Calculated properties

compound, space group, theory, magnetic moment [μB/atom]
BaSbO3, Fm-3m, r²SCAN, 0.00
antimony trifluoride, Pm-3m, r²SCAN, 0.00
rock-salt SrTe, Fm-3m, r²SCAN+rVV10, 0.00
Mo3Mg2SrO12, R-3c, r²SCAN, 0.00
Sn2PbGeTe4, R3m, r²SCAN+rVV10, 0.00
GaZnGeN3, Cc, HSE06, 0.00
Bi2CoTi6, P-62m, PBEsol, 0.00
Ta4CoLiK6O12F6, P-3m1, r²SCAN+rVV10, 0.00